Compound  Space group  Case  Theory  (2+/+) level relative to the valence band maximum [eV]  (2+/+) level's depth below the conduction band minimum [eV]  (+/0) level relative to the valence band maximum [eV]  (+/0) level's depth below the conduction band minimum [eV]  (0/-) level relative to the valence band maximum [eV]  (0/-) level's depth below the conduction band minimum [eV]
ordered In0.5Al0.5N  No. 33  substitutional Mn on the In site  r2SCAN with HSE06 band edges  1.02  1.76  1.43  1.35  2.02  0.75